First-principles data

ThPtGa3 (space group I4mm) / r2SCAN+rVV10 / density: 11.03 g/cm^3 / energy relative to competing phases: -41 meV atom⁻¹ / E_coh: 5.18 eV/atom / electronic DOS g(EF): 0.23 per eV per atom